Formula, Space group, System, Functional, Result
rhombohedral Ag3Au3Sn2, #160, in the unit cell of Ag3Cu3Sn2, PBE, average distance from each atom to its closest neighbor 2.792 Å; mean radius of the first coordination shell around the gold site 2.957 Å
monoclinic ordered PbZr0.6Ti0.4O3, #8, "+2% uniaxial deformation along [100], cell otherwise fixed", PBEsol, average distance from each atom to its closest neighbor 2.055 Å; minimum distance from Pb to its nearest neighbors 2.388 Å; longest Pb–neighbour distance in the first coordination sphere 2.939 Å